Calculated properties

the reaction Mo(C6H6)2(g) + 3 SiH2Cl2(g) → MoSi2(s) + 2 C6H6(g) + SiCl2(g) + H2(g) + 4 HCl(g) was studied in ωB97M(2) with measured sublimation enthalpies and rev-vdW-DF2's formation energy of the solid (remark: the same calculation in ωB97M-V missed its lab check), where its ΔH_rxn(298 K) equals 1.59 eV.
the reaction MoCp2Cl2(g) + 2/3 BH3(g) → Mo(s) + 2 CpH(g) + 2/3 BCl3(g) was studied in ωB97M(2) with measured sublimation enthalpies (remark: the same calculation in ωB97M-V missed its lab check), where its ΔH_rxn(298 K) equals -0.32 eV.
the reaction 5 Ti(CH3)2Cp2(g) + 9 SiH2Cl2(g) → Ti5Si3(s) + 10 CpH(g) + 6 SiHCl3(g) + 10/3 CH3CH2CH3(g) + 8/3 H2(g) was studied in ωB97M(2) with measured sublimation enthalpies and rev-vdW-DF2's formation energy of the solid (remark: the same calculation in ωB97M-V missed its lab check), where its ΔH_rxn(298 K) equals 0.30 eV.
Within CCSD(T) with measured sublimation enthalpies, the balanced reaction PtF6(g) + 3 HCHO(g) ⟶ Pt(s) + 6 HF(g) + 3 CO(g) is found to have a ΔH_rxn(298 K) of -11.59 eV.
Within ωB97M(2) with measured sublimation enthalpies, the reaction Ni(CH2CHCH2)Cp(g) + 21 O3(g) → Ni(s) + 8 CO2(g) + 21 O2(g) + 5 H2O(g) (remark: the same calculation in ωB97M-V missed its lab check) is found to have a ΔH_rxn(298 K) of -84.43 eV.
Within CCSD(T) with measured sublimation enthalpies, the balanced reaction W(CO)6(g) + 18 H2(g) ⟶ W(s) + 6 H2O(g) + 6 CH4(g) is found to have a ΔH_rxn(298 K) of -10.11 eV.
the reaction Co(acac)2(g) + 6 HCOOH(g) → Co(s) + 16 CO(g) + 13 H2(g) (acac: acetylacetonate) was studied in ωB97M-V with measured sublimation enthalpies (remark: this method missed its lab check), where its ΔH_rxn(298 K) equals 13.86 eV.
Within ωB97M-V with measured sublimation enthalpies, the reaction Ru(CH3)Cp(CO)2(g) + 8 CH3CH(CH3)OH(g) → Ru(s) + 8 CH3C(CH3)O(g) + 2 CO(g) + 6 CH4(g) (remark: this method missed its lab check) is found to have a ΔH_rxn(298 K) of -0.67 eV.